DFT results

[SevenNet-l3i5 (machine-learned potential)] B1 LiCl(1 1 0) surface, t_film = 16.1 Å: surface energy = 0.30 J/m2